Computed values

Fe2Cd in Fd-3m | r2SCAN | formation energy from the elements 0.25 eV/atom
V4AlC3 MAX phase in P63/mmc | r2SCAN | formation energy from the elements -0.61 eV/atom
Fe5GeB2 in I4/mcm | r2SCAN | formation energy from the elements -0.16 eV/atom
AgInI4 in P2/c | r²SCAN+rVV10 | formation energy from the elements -0.46 eV/atom
RbLiO in Pnma | HSE06 | formation energy from the elements -1.38 eV/atom
Ti2SiC MAX phase | r2SCAN | formation energy from the elements -0.86 eV/atom
Mg4O3(OH)2 in P-3m1 | r²SCAN+rVV10 | formation energy from the elements -2.50 eV/atom
NiP4 in P2_1/c | r2SCAN | formation energy from the elements -0.22 eV/atom
La3ZnO6 in Cmc2_1 | r2SCAN | formation energy from the elements -3.02 eV/atom
Cs2AgNbS4 in Fddd | r²SCAN+rVV10 | formation energy from the elements -1.23 eV/atom
ordered Cd0.75Zn0.25Te in I-42m | HSE06+D3 | formation energy from the elements -0.48 eV/atom
Na2SiO3 in Cmc21 | r2SCAN | formation energy from the elements -2.56 eV/atom [observed: formation enthalpy -1554.9 kJ/mol (298 K)]
Sr3VO6 in P-1 | r2SCAN | formation energy from the elements -2.70 eV/atom
Fe8Co2Si in C2/m | r2SCAN | formation energy from the elements -0.12 eV/atom
Cu2CoSiO5 in C2/c | r²SCAN+U | formation energy from the elements -1.48 eV/atom
SrCaPb in Pnma | r2SCAN | formation energy from the elements -0.76 eV/atom